Simulation summary

ordered Sr$_{0.5}$Ca$_{0.5}$VO$_{3}$ (Pmc2$_{1}$, No. 26) by PBEsol+U (remark: signs depend on the cell's orientation) -> piezoelectric stress coefficient (e15) -0.10 C/m², piezoelectric stress coefficient (e24) -0.55 C/m², piezoelectric stress coefficient (e31) 0.39 C/m², piezoelectric stress coefficient (e32) 0.24 C/m², piezoelectric stress coefficient (e33) 1.25 C/m²